Formula & System & Method & Remark & Atomic layer deposition window, upper temperature (scanned 50–400 °C) [°C] \\
\hline
thermally driven Ru ALD on the Ru(0001) substrate from the acetylacetonate precursor Ru(acac)2(CO)$_2$ with subsequent O$_3$ and final H$_2$ doses & doses: 10 Pa for 2 s then 100 Pa for 10 s then 100 Pa for 10 s, with 5 s purges, acac: acetylacetonate & a mean-field microkinetic model on r²SCAN+rVV10//rev-vdW-DF2 (worse than guessing on published processes) & this model missed its lab check; the model has no sink for the precursor's carbon, so any that stays limits growth; no sign that the precursor is stable & 400 \\
thermal atomic layer deposition of rhodium on Rh(111) from (1,3-butadiene)(cyclopentadienyl)rhodium with CH$_3$CH$_2$I as the first co-reactant and H$_2$ as the second & doses: 10 Pa for 2 s then 100 Pa for 10 s then 100 Pa for 10 s, with 5 s purges & a mean-field microkinetic model on rev-vdW-DF2 (worse than guessing on published processes) & this model missed its lab check; the precursor already loosens a ligand as it lands; the model has no sink for the precursor's carbon, so any that stays limits growth; no sign that the precursor is stable; the precursor may go on decomposing, so the real window may end far lower; the film may be impure; the window has gaps & 400 \\
thermal ALD of Mo on Mo(321) from Mo((CH3)3CN)2(N(CH3)2)2, then O2, then H2 & doses: 10 Pa for 2 s then 100 Pa for 10 s then 100 Pa for 10 s, with 5 s purges & a mean-field microkinetic model on r²SCAN+rVV10//rev-vdW-DF2 (worse than guessing on published processes) & this model missed its lab check; every site acts as a step edge in the model; the model has no sink for the precursor's carbon, so any that stays limits growth; no sign that the precursor is stable; saturation is unsure, as dense layers rebuild the surface & 400 \\
Ir growth on Ir(211) by thermal ALD with alternating pulses of Ir(Cp)(COD) and NH$_3$ & doses: 10 Pa for 2 s then 100 Pa for 10 s, with 5 s purges, cod: 1,5-cyclooctadiene & a mean-field microkinetic model on optB88-vdW//rev-vdW-DF2 (worse than guessing on published processes) & this model missed its lab check; every site acts as a step edge in the model; the model has no sink for the precursor's carbon, so any that stays limits growth; no sign that the precursor is stable & 400 \\